Within r2SCAN+rVV10, C4H13N3NiO6V2 [P-1] is found to have a μ_0M_s of 0.086 T.
ZnMnCrS4 [Imma] was studied in r²SCAN, where its μ_0M_s equals 0.64 T and its spin polarisation P(EF) equals 100 %.
CoMn2Te4 [C2/m] was studied in r²SCAN, where its μ_0M_s equals 0.64 T and its spin polarisation P(EF) equals 79 %.
VFe2Pd6 [C2/m] was studied in r²SCAN, where its μ_0M_s equals 0.48 T and its spin polarisation P(EF) equals -63 %.